First-principles data

Compound & Space group & System & Method & Remark & Result \\
\hline
single Cr adatom at an A step (with a square microfacet) of Ag(111) & - & - & transition-state theory on RPBE with r2SCAN+rVV10's prefactor & the same calculation in r2SCAN+rVV10 missed its lab check on barriers & Γ$_{hop}$ per path for step descent at 25 °C 480000 s⁻¹; Γ$_{hop}$ per path for step descent at 100 °C 1e+07 s⁻¹; Γ$_{hop}$ per path for step descent at 250 °C 3.3e+08 s⁻¹; Γ$_{hop}$ per path for step descent at 400 °C 2.3e+09 s⁻¹ \\
AlN & - & beryllium on the aluminum site (Be$_{\mathrm{Al}}$), charge 0, spin 1/2, about C3v symmetry, nucleus: Al with 4 N at 1.88 to 1.91 Å, 3.75 Å from the atom with the most spin, mean of 6 alike & DD-PBE0 on HSE06 geometries & the isotropic part lacks core polarization & isotropic component of the aluminum-27 hyperfine interaction -0.87 MHz; b(²⁷Al) = (A$_{∥}$ − A$_{iso}$)/2 0.35 MHz \\
gas-phase silylation reaction MoF$_{5}$ + SiH$_{2}$Cl$_{2}$ → Mo(SiHCl$_{2}$)F$_{4}$ + HF & - & - & CCSD(T)//ωB97X-D3(BJ) & not checked against measurements & H(products) − H(reactants) at 298 K 64.7 kJ/mol \\
NH2 adsorbed on Mo(110) precovered with 2.3 acac per nm² & - & 1.75 nm² cell, acac: acetylacetonate & r2SCAN+rVV10//rev-vdW-DF2 & the same calculation in rev-vdW-DF2 missed its lab check on clean surfaces; the layer rearranges into a lower form than its reference; the clean surface's cell may differ in width & ΔΔE_ads vs. clean surface (positive = weaker binding) 0.15 eV \\
the reaction SiCl4* → SiCl3* + Cl* on Rh(100) & - & - & rev-vdW-DF2 & this method missed its lab check; the saddle is mainly another motion than the bond's breaking; further bonds break past the saddle & activation energy from the adsorbed reactant 0.08 eV; E$_{a}$,app (from the gas-phase reactant) -0.54 eV \\
α-quartz SiO2 & P3221 & Ga on Si's site next to N on O's site, in its lowest form at each charge & DD-r2SCAN & depends on the cell's size; its two charges lie on unlike sites or axes; not checked against measurements & rate of change with pressure of E$_{T}$ − E$_{V}$ for the (+1/0) level 102 meV/GPa; pressure derivative of the (+1/0) level depth below the conduction-band minimum 27 meV/GPa \\
amorphous In-Ga oxide (In:Ga = 3:1) & - & O atom (bonded to 3 In and 1 Ga; 3.35 Å from the defect) at an O vacancy with one H 3.7 Å away (charge -1; as H on metal; the missing O was bonded to 2 In and 1 Ga; the metals nearest to the vacant site are In at 2.0 Å, In at 2.0 Å, In at 3.4 Å, In at 3.4 Å and In at 3.5 Å) & LAK on r2SCAN geometries & such values missed their lab check; a learned potential made the glass; metals trap two of the electrons, and in HSE06 such forms are almost never as stable as charge +1 & ¹⁷O quadrupole coupling C_Q (eQV_zz/h) 1.69 MHz \\
H diffusion in Ru toward the stepped (10-15) surface & - & weakest-bound adatom at 9.9 H/nm² coverage (10 per cell), other adatoms staying on the surface, most stable site within 2.15 Å below the surface → most stable surface site, tunneling neglected & RPBE + harmonic transition-state theory on rescaled rev-vdW-DF2 geometries and vibrations & not checked against measurements & log₁₀[k(200 °C)/s⁻¹] 8.8; log₁₀[k(300 °C)/s⁻¹] 9.6; log₁₀[k(400 °C)/s⁻¹] 10.1 \\
monoclinic HfO2 & P21/c & Nb on Hf's site next to interstitial H, charge -1, spin 1/2, about C1 symmetry, nucleus: Hf with 7 O at 2.07 to 2.26 Å, 3.5 Å from the atom with the most spin & DD-PBE0 on HSE06 geometries & hardly checked against measurements for such a metal; the isotropic part lacks core polarization & isotropic component of the ¹⁷⁷Hf hyperfine tensor 7.54 MHz; axial part (A∥ − A$_{iso}$)/2 of the ¹⁷⁷Hf hyperfine tensor -0.19 MHz \\
interstitial-type H defect near the boundary of non-crystalline HfO$_{2}$ on non-crystalline Al$_{2}$O$_{3}$ & - & 2.7 Å inside a-HfO$_{2}$ from interface 1, coordinated by 1 O (q = +1) or 2 Hf (q = -1) & r²SCAN & one site in one model; shallow levels aren't counted; includes a wider rearrangement of the stack; its depth differs with its charge & stable charge state at the a-HfO$_{2}$ VBM 1 e; equilibrium charge state at E$_{F}$ = E$_{C}$ in a-HfO$_{2}$ -1 e \\
GaAs & - & oxygen–silicon complex (O$_{\mathrm{As}}$–Si$_{\mathrm{Ga}}$), charge +1, spin 1/2, about C1 symmetry, nucleus: Ga with 4 As at 2.45 to 2.46 Å, 4.08 Å from the atom with the most spin & PBEsol on HSE06 geometries & this charge is never the stable one; the isotropic part lacks core polarization & gallium-69 contact hyperfine constant 98.2 MHz; dipolar hyperfine coupling T(⁶⁹Ga) (A∥ = A$_{iso}$ + 2T) 4.40 MHz \\
amorphous InGaZnO_x (In/Ga/Zn molar ratio 1/3/6) & - & O atom (bonded to 2 Ga and 1 Zn; 3.57 Å from the defect) at interstitial H (charge -1; as H on metal; nearest metals Zn at 1.6 Å, Zn at 1.8 Å, Zn at 2.6 Å, Ga at 2.9 Å and Ga at 3.4 Å) & LAK on r2SCAN geometries & such values missed their lab check; a learned potential made the glass; usually not the lowest form at this charge; includes a lasting rearrangement of the glass & ¹⁷O quadrupole coupling C_Q (eQV_zz/h) 5.13 MHz \\